hybrid DFT (HSE06) run on Sb on Si's site near the interface of SiO2 on Si0.75Ge0.25(001) strained to Si, a-SiO₂ side, 1.7 Å from interface 1, site with 4 O nearest neighbors (remark: one site in one model; includes a wider rearrangement of the stack; this method missed its lab check) finished: (+1/0) charge transition level above the VBM of Si₀.₇₅Ge₀.₂₅ = 0.06 eV, distance below the Si₀.₇₅Ge₀.₂₅ CBM of the Fermi level at which charge states +1 and 0 have equal formation energy = 0.86 eV, trap energy ET − EV for the +1/0 transition, with respect to the a-SiO₂ valence band = 3.90 eV, (+1/0) charge transition level below the CBM of amorphous SiO₂ = 3.57 eV, (0/-1) charge transition level above the VBM of Si₀.₇₅Ge₀.₂₅ = 0.67 eV, distance below the Si₀.₇₅Ge₀.₂₅ CBM of the Fermi level at which charge states 0 and -1 have equal formation energy = 0.24 eV